PBEsol ΔSCF on HSE06 geometries run on a-HfO2 on a-SiO2, Si atom (bonded to 3 O at 1.65 to 1.68 Å; 1.6 Å from the defect's centre; 3.3 Å into the amorphous SiO2 from the interface) at an O vacancy (charge -1; spin moment 1 μB; 3.1 Å into the amorphous SiO2 from the interface) in a stack (remark: atoms' shifts narrowly missed their lab check; one small model of the interface; the mean of any spin-split line; the frozen core made Si's shifts 12% too large in test molecules) finished: Si 2p XPS peak shift toward higher binding energy from the average position inside the amorphous SiO2 before the defect is introduced = -2.14 eV
r2SCAN run on Cl at the Σ5 (310)[001] symmetric tilt grain boundary in fcc Rh, substituting for Rh 1.3 Å from the boundary plane, one solute atom per 0.91 nm² (remark: this method missed its lab check; the solute relaxes over 1 Å off that site) finished: ΔE_seg (bulk Rh substitutional reference, negative = exothermic segregation) = -0.94 eV